- rutile SnO2 (P42/mnm): DFT-r2SCAN theoretical density 6.89 g/cm3, formation energy with respect to competing phases -510 meV atom⁻¹, E_coh per atom 4.81 eV per atom [expt.: density 6.95 g/cm³ (cassiterite, single crystal), cohesive energy 4.76 eV per atom (heats of formation)]
- Re₅Os₈Cu (P6̄m2): DFT-r2SCAN theoretical density 21.10 g/cm3, formation energy with respect to competing phases 75 meV atom⁻¹, E_coh per atom 7.63 eV per atom, total density of states (TDOS) at EF 0.53 per eV per atom
- TaSi₂ (tantalum disilicide) (Cccm): DFT-r2SCAN theoretical density 9.10 g/cm3, E_coh per atom 6.14 eV per atom, total density of states (TDOS) at EF 0.393 per eV per atom [expt.: TaSi2 (P6222): density 9.08 g/cm³]
- V₂CrFe (Fm3̄m): DFT-PBEsol theoretical density 7.54 g/cm3, formation energy with respect to competing phases -21 meV atom⁻¹, total density of states (TDOS) at EF 0.37 per eV per atom
- LuHf3Be4Ge4 (Fmm2): DFT-r2SCAN theoretical density 9.51 g/cm3, formation energy with respect to competing phases 3 meV atom⁻¹, E_coh per atom 5.12 eV per atom, total density of states (TDOS) at EF 0.22 per eV per atom
- Sc2NbCo2 (Immm): DFT-r2SCAN theoretical density 5.92 g/cm3, formation energy with respect to competing phases 125 meV atom⁻¹, E_coh per atom 4.90 eV per atom, total density of states (TDOS) at EF 0.69 per eV per atom
- Co₇Pt₆ (R3̄m): DFT-r2SCAN theoretical density 15.48 g/cm3, formation energy with respect to competing phases 40 meV atom⁻¹, E_coh per atom 5.26 eV per atom, total density of states (TDOS) at EF 0.74 per eV per atom
- KFeSiO₄ (Pna2₁): r²SCAN+U+rVV10 theoretical density 3.01 g/cm3, formation energy with respect to competing phases 7 meV atom⁻¹
- Au2InGa3 (P-4m2): DFT-r2SCAN theoretical density 9.83 g/cm3, formation energy with respect to competing phases 23 meV atom⁻¹, E_coh per atom 3.18 eV per atom, total density of states (TDOS) at EF 0.30 per eV per atom
- CaLa₅In₂ (I4/mmm): DFT-r2SCAN theoretical density 6.11 g/cm3, E_coh per atom 3.67 eV per atom, total density of states (TDOS) at EF 1.088 per eV per atom
- NaNbTe₂ (P6₃/mmc): DFT-r2SCAN theoretical density 6.04 g/cm3, formation energy with respect to competing phases 14 meV atom⁻¹, E_coh per atom 3.78 eV per atom
- K2NaTeSe2Cl (Amm2): r²SCAN+rVV10 theoretical density 3.34 g/cm3, formation energy with respect to competing phases 54 meV atom⁻¹, E_coh per atom 3.00 eV per atom